First-principles data

orthorhombic Zr2Rh5Sn (Pbam, orthorhombic), 119Sn Mössbauer spectroscopy; r2SCAN; Sn isomer shift relative to CaSnO3 or SnO2: 1.33 mm/s; Sn quadrupole splitting: -0.48 mm/s; Vzz(Sn): 5.30 ×10²¹ V/m²; asymmetry parameter of the electric field gradient at Sn: 0.75
tetragonal ordered Mg0.5Zn2.5Hf2 (P4/mmm, tetragonal); r2SCAN; N(EF) with SOC: 0.33 per eV per atom; cohesive energy per atom with spin-orbit coupling (SOC): 3.50 eV/atom
monoclinic KTl2PuBr6 (P21/c, monoclinic); r2SCAN+U; Js: 0.16 T
tetragonal Pd7SnSb2As2 (I4/mmm, tetragonal); r2SCAN; As 4p projected DOS at the Fermi level (states/eV per As atom): 0.38
tetragonal FeInTeO6 (P42nm, tetragonal); HSE06; theoretical band-gap energy: 3.4 eV
lorándite TlAsS2; HSE06; theoretical band-gap energy: 2.2 eV [measured: band gap = 1.8 eV (lorandite)]
Li3Sc3HfSe8 (R-3m); r2SCAN; E_f: -1.8 eV/atom
tetragonal CuAu4Si (P4/mmm, tetragonal); r2SCAN; unscreened Drude plasma frequency ħω_p: 7.51 eV; lowest unscreened intraband plasma energy over electric-field directions: 6.98 eV; negative of the ratio of the real to the imaginary part of the permittivity at 633 nm: 1.9; solar-weighted absorptance of an optically thick sample: 20 %; VLT (10 nm film): 36 %; width of the hyperbolic frequency range: 0.00 eV